Simulation summary

InBi2GaO6 (space group R3) by rSCAN (remark: doubtful: it includes the strain energy of another functional's geometry) -> ΔH_mix relative to In3GaO6 (R3) and Bi3GaO6 (R3) -51.07 meV/atom